Q: What does LAK on r²SCAN geometries give for the metal atom (of those within 4 Å) whose 1s level changes most at interstitial H (charge +1) in amorphous In-Zn oxide (In:Zn = 1:5) (remark: such values missed their lab check; a learned potential made the glass; some sites include a lasting rearrangement of the glass)?
A: The absolute ⁶⁷Zn C_Q (mean of 25 sites where that metal is Zn) is 25.9 MHz, the minimum absolute nuclear quadrupole coupling constant C_Q of zinc-67 among 25 sites where that atom is zinc is 11.5 MHz, the largest absolute ⁶⁷Zn quadrupole coupling constant C_Q among 25 sites occupied by Zn is 59.0 MHz, the ⁶⁷Zn C_Q magnitude std. dev. (1σ, 25 Zn sites) is 14.4 MHz, the average of abs(C_Q) for zinc-67 over the 3 sites where it is bound to 3 O is 55.7 MHz and the average of abs(C_Q) for zinc-67 over the 21 sites where it is bound to 4 O is 21.5 MHz.

Task: estimate the HSE06 on r²SCAN geometries result for the nearest metal to an H on metal at interstitial H (charge -1) in amorphous In-Ga-Zn oxide (In:Ga:Zn = 5:1:6) (remark: such values missed their lab check; a learned potential made the glass; some sites include a lasting rearrangement of the glass; most sites probably have a lower form).
Answer: absolute ⁶⁷Zn C_Q (mean of 18 sites where that metal is Zn) 20.5 MHz, minimum absolute nuclear quadrupole coupling constant C_Q of zinc-67 among 18 sites where that atom is zinc 9.4 MHz, largest absolute ⁶⁷Zn quadrupole coupling constant C_Q among 18 sites occupied by Zn 30.2 MHz, ⁶⁷Zn C_Q magnitude std. dev. (1σ, 18 Zn sites) 6.7 MHz, site-averaged ⁶⁷Zn quadrupolar coupling magnitude abs(C_Q) over 14 sites bonded to 3 O and 1 H 21.3 MHz and site-averaged ⁶⁷Zn quadrupolar coupling magnitude abs(C_Q) over 4 sites bonded to 4 O and 1 H 17.5 MHz

Task: estimate the r²SCAN result for the nearest metal to an H on metal at an O vacancy holding two H (charge +2) in a-InGaZnO (In:Ga:Zn = 1:1:2) (remark: such values missed their lab check; a learned potential made the glass; some sites include a lasting rearrangement of the glass).
Answer: absolute ⁶⁷Zn C_Q (mean of 6 sites where that metal is Zn) 25.2 MHz, minimum absolute nuclear quadrupole coupling constant C_Q of zinc-67 among 6 sites where that atom is zinc 19.5 MHz, largest absolute ⁶⁷Zn quadrupole coupling constant C_Q among 6 sites occupied by Zn 38.2 MHz and ⁶⁷Zn C_Q magnitude std. dev. (1σ, 6 Zn sites) 7.1 MHz

Task: estimate the HSE06 on r²SCAN geometries result for the metal atom (of those within 4 Å) whose 1s level changes most at an O vacancy (charge +2) in amorphous Ga-Zn oxide (Ga:Zn = 1:2) (remark: such values missed their lab check; a learned potential made the glass; most sites include a lasting rearrangement of the glass).
Answer: absolute ⁶⁷Zn C_Q (mean of 25 sites where that metal is Zn) 41.1 MHz, minimum absolute nuclear quadrupole coupling constant C_Q of zinc-67 among 25 sites where that atom is zinc 8.3 MHz, largest absolute ⁶⁷Zn quadrupole coupling constant C_Q among 25 sites occupied by Zn 59.1 MHz, ⁶⁷Zn C_Q magnitude std. dev. (1σ, 25 Zn sites) 15.3 MHz, average of abs(C_Q) for zinc-67 over the 14 sites where it is bound to 3 O 51.9 MHz and average of abs(C_Q) for zinc-67 over the 11 sites where it is bound to 4 O 27.3 MHz

Q: What does HSE06 on r²SCAN geometries give for the nearest metal to an H on metal at an O vacancy holding two H (charge 0) in low-density amorphous InGaZnO4 (5.24 g/cm³) (remark: such values missed their lab check; a learned potential made the glass; most sites include a lasting rearrangement of the glass)?
A: The absolute ⁶⁷Zn C_Q (mean of 6 sites where that metal is Zn) is 25.4 MHz, the minimum absolute nuclear quadrupole coupling constant C_Q of zinc-67 among 6 sites where that atom is zinc is 15.7 MHz, the largest absolute ⁶⁷Zn quadrupole coupling constant C_Q among 6 sites occupied by Zn is 35.0 MHz and the ⁶⁷Zn C_Q magnitude std. dev. (1σ, 6 Zn sites) is 8.1 MHz.